DFT results

We ran the learned potential PET-MAD on Ba5GeO3 (No. 63) and found that its energy above the crystal of the most stable alternative structure found, with both relaxed and evaluated by a machine-learned potential is 23 meV/atom.
We ran the learned potential PET-OMATPES on perovskite VMnO3 and found that its energy above the crystal of the most stable alternative structure found, with both relaxed and evaluated by a machine-learned potential is 1 meV/atom.
When CaCu5-type Co5La is calculated with the learned potential PET-OMATPES, the energy above the crystal of the most stable alternative structure found, with both relaxed and evaluated by a machine-learned potential is -14 meV/atom.
When Cr3Fe2O12 (No. 155) is calculated with the learned potential PET-OMATPES, the energy above the crystal of the most stable alternative structure found, with both relaxed and evaluated by a machine-learned potential is 56 meV/atom.
When YbNaSi2O6 (No. 15) is calculated with the learned potential PET-OMATPES, the energy above the crystal of the most stable alternative structure found, with both relaxed and evaluated by a machine-learned potential is 118 meV/atom.
We ran the learned potential PET-MAD on AuXeF7 (No. 1) and found that its energy above the crystal of the most stable alternative structure found, with both relaxed and evaluated by a machine-learned potential is -1 meV/atom.
We ran the learned potential PET-OMATPES on Rb2Co3Pd14 (R-3m) and found that its energy above the crystal of the most stable alternative structure found, with both relaxed and evaluated by a machine-learned potential is 60 meV/atom.
When LuAuTe2 (Pna21) is calculated with the learned potential PET-MAD, the energy above the crystal of the most stable alternative structure found, with both relaxed and evaluated by a machine-learned potential is 19 meV/atom.